According to DFT-r2SCAN, rhombohedral Ba4La2Nb2O18Ti3 (R-3m, no. 166) has a n(Ba 5p) per atom summed over filled states of 5.9, a VBM-referenced center of mass of the occupied Ba 5p partial DOS of -10.24 eV, a n(La 5d) per atom summed over filled states of 1.1, a VBM-referenced center of mass of the occupied La 5d partial DOS of -2.67 eV, a n(La 4f) per atom summed over filled states of 0.2 and a VBM-referenced center of mass of the occupied La 4f partial DOS of -1.64 eV. According to DFT-r2SCAN, orthorhombic Cu14NiSi (Amm2, no. 38) has a n(Ni 3d) per atom summed over filled states of 9.0, an occupied Ni 3d band centre relative to EF of -1.78 eV, a n(Cu 3d) per atom summed over filled states of 9.8, an occupied Cu 3d band centre relative to EF of -3.16 eV, a n(Si 3p) per atom summed over filled states of 3.4 and an occupied Si 3p band centre relative to EF of -4.77 eV. At the DFT-r2SCAN level, orthorhombic CuSn3Y2 (Fmmm, no. 69) shows a n(Sn 5p) per atom summed over filled states of 3.0 and an occupied Sn 5p band centre relative to EF of -3.23 eV. At the r2SCAN+rVV10 level, Cs2TiSb2 (Ibam) shows a n(Cs 5p) per atom summed over filled states of 6.0, a VBM-referenced center of mass of the occupied Cs 5p partial DOS of -9.72 eV, a n(Ti 3d) per atom summed over filled states of 2.7, a VBM-referenced center of mass of the occupied Ti 3d partial DOS of -1.62 eV, a n(Sb 5s) per atom summed over filled states of 1.7 and a VBM-referenced center of mass of the occupied Sb 5s partial DOS of -8.57 eV. At the DFT-r2SCAN level, tetragonal Ge3Nb5 shows a n(Nb 4d) per atom summed over filled states of 4.3, an occupied Nb 4d band centre relative to EF of -2.56 eV, a n(Ge 4s) per atom summed over filled states of 1.2, an occupied Ge 4s band centre relative to EF of -9.86 eV, a n(Ge 4p) per atom summed over filled states of 2.8 and an occupied Ge 4p band centre relative to EF of -3.94 eV. According to DFT-r2SCAN, tetragonal SnTaTi (I4/mmm, no. 139) has a n(Ti 3d) per atom summed over filled states of 2.9, an occupied Ti 3d band centre relative to EF of -1.38 eV, a n(Ta 5d) per atom summed over filled states of 4.1, an occupied Ta 5d band centre relative to EF of -1.95 eV, a n(Sn 5s) per atom summed over filled states of 1.4 and an occupied Sn 5s band centre relative to EF of -8.01 eV. According to DFT-r2SCAN, hexagonal Ce2FHTe2 (P-6m2, no. 187) has a n(Te 5s) per atom summed over filled states of 1.6, a VBM-referenced center of mass of the occupied Te 5s partial DOS of -10.99 eV, a n(Te 5p) per atom summed over filled states of 4.5, a VBM-referenced center of mass of the occupied Te 5p partial DOS of -2.46 eV, a n(F 2p) per atom summed over filled states of 5.5 and a VBM-referenced center of mass of the occupied F 2p partial DOS of -6.82 eV. According to DFT-r2SCAN, tetragonal Au3Na5 (I4/mcm, no. 140) has a n(Au 5d) per atom summed over filled states of 9.9 and an occupied Au 5d band centre relative to EF of -4.14 eV. At the DFT-r2SCAN level, Hf3Ru2 (P4/mmm) shows a n(Hf 5d) per atom summed over filled states of 2.9, an occupied Hf 5d band centre relative to EF of -2.41 eV, a n(Ru 4d) per atom summed over filled states of 7.4 and an occupied Ru 4d band centre relative to EF of -2.78 eV. According to DFT-r2SCAN, monoclinic Cr7Zr6 (C2/m, no. 12) has a n(Zr 4d) per atom summed over filled states of 3.1, an occupied Zr 4d band centre relative to EF of -1.48 eV, a n(Cr 3d) per atom summed over filled states of 5.0 and an occupied Cr 3d band centre relative to EF of -1.90 eV. At the DFT-r2SCAN level, cubic Fe4PtV (F-43m, no. 216) shows a n(V 3d) per atom summed over filled states of 3.9, an occupied V 3d band centre relative to EF of -1.81 eV, a n(Fe 3d) per atom summed over filled states of 6.8, an occupied Fe 3d band centre relative to EF of -2.66 eV, a n(Pt 5d) per atom summed over filled states of 9.0 and an occupied Pt 5d band centre relative to EF of -3.66 eV. At the DFT-r2SCAN level, rhombohedral In2La2Zn15 (R-3m, no. 166) shows a n(In 5s) per atom summed over filled states of 1.4, an occupied In 5s band centre relative to EF of -6.50 eV, a n(In 5p) per atom summed over filled states of 3.2 and an occupied In 5p band centre relative to EF of -3.92 eV. At the DFT-r2SCAN level, polar Dion–Jacobson phase CsNb2NdO7 shows a n(O 2p) per atom summed over filled states of 4.9 and a VBM-referenced center of mass of the occupied O 2p partial DOS of -1.94 eV. At the r2SCAN+rVV10 level, monoclinic C2H6N4O (P21/c, no. 14) shows a n(N 2p) per atom summed over filled states of 4.0 and a VBM-referenced center of mass of the occupied N 2p partial DOS of -4.85 eV. According to r2SCAN+rVV10, monoclinic Br2ILaNPu (C2/m, no. 12) has a n(Pu 5f) per atom summed over filled states of 5.2, a VBM-referenced center of mass of the occupied Pu 5f partial DOS of -0.85 eV, a n(N 2p) per atom summed over filled states of 3.9, a VBM-referenced center of mass of the occupied N 2p partial DOS of -2.67 eV, a n(I 5p) per atom summed over filled states of 5.3 and a VBM-referenced center of mass of the occupied I 5p partial DOS of -2.78 eV. According to DFT-r2SCAN, tetragonal K3CmF8 (I4/mmm, no. 139) has a n(K 3p) per atom summed over filled states of 6.0, a VBM-referenced center of mass of the occupied K 3p partial DOS of -9.40 eV, a number of electrons in occupied 6d states per curium atom of 1.2, a centroid of the occupied Cm 6d PDOS (VBM set to zero) of -2.75 eV, a number of electrons in occupied 5f states per curium atom of 6.5 and a centroid of the occupied Cm 5f PDOS (VBM set to zero) of -2.05 eV. According to r2SCAN+rVV10, C10H6CdN10O6 (C2/c) has a n(N 2p) per atom summed over filled states of 3.0, a VBM-referenced center of mass of the occupied N 2p partial DOS of -5.00 eV, a n(H 1s) per atom summed over filled states of 0.7 and a VBM-referenced center of mass of the occupied H 1s partial DOS of -6.18 eV. At the r2SCAN+rVV10 level, monoclinic C15H19NO4S (P21, no. 4) shows a n(N 2p) per atom summed over filled states of 3.3, a VBM-referenced center of mass of the occupied N 2p partial DOS of -5.00 eV, a n(S 3p) per atom summed over filled states of 4.0 and a VBM-referenced center of mass of the occupied S 3p partial DOS of -2.18 eV. At the DFT-r2SCAN level, orthorhombic GaY (Cmcm, no. 63) shows a n(Y 4d) per atom summed over filled states of 1.9, an occupied Y 4d band centre relative to EF of -1.55 eV, a n(Ga 4s) per atom summed over filled states of 1.1, an occupied Ga 4s band centre relative to EF of -6.19 eV, a n(Ga 4p) per atom summed over filled states of 2.5 and an occupied Ga 4p band centre relative to EF of -1.80 eV. At the DFT-r2SCAN level, NbGa3 (I4/mmm) shows a n(Nb 4d) per atom summed over filled states of 4.6, an occupied Nb 4d band centre relative to EF of -2.66 eV, a n(Ga 4s) per atom summed over filled states of 1.0, an occupied Ga 4s band centre relative to EF of -7.13 eV, a n(Ga 4p) per atom summed over filled states of 2.0 and an occupied Ga 4p band centre relative to EF of -4.49 eV. According to r2SCAN+U, monoclinic BaFe4O7Tm (P21, no. 4) has a n(O 2p) per atom summed over filled states of 5.2 and a VBM-referenced center of mass of the occupied O 2p partial DOS of -3.93 eV. At the DFT-r2SCAN level, tetragonal B2La3N3Rh2 (I4/mmm, no. 139) shows a n(B 2p) per atom summed over filled states of 2.0, an occupied B 2p band centre relative to EF of -4.57 eV, a n(N 2p) per atom summed over filled states of 4.0 and an occupied N 2p band centre relative to EF of -3.28 eV. At the r2SCAN+U level, tetragonal CuLa2O10Ti3 (I-4m2, no. 119) shows a n(La 5d) per atom summed over filled states of 1.1, a VBM-referenced center of mass of the occupied La 5d partial DOS of -2.72 eV, a n(La 4f) per atom summed over filled states of 0.2, a VBM-referenced center of mass of the occupied La 4f partial DOS of -1.66 eV, a n(Cu 3d) per atom summed over filled states of 9.2 and a VBM-referenced center of mass of the occupied Cu 3d partial DOS of -3.22 eV. At the DFT-r2SCAN level, hexagonal As2CuSc6 (P-62m, no. 189) shows a n(Sc 3d) per atom summed over filled states of 1.9, an occupied Sc 3d band centre relative to EF of -1.69 eV, a n(Cu 3d) per atom summed over filled states of 9.6, an occupied Cu 3d band centre relative to EF of -3.57 eV, a n(As 4s) per atom summed over filled states of 1.6 and an occupied As 4s band centre relative to EF of -11.64 eV.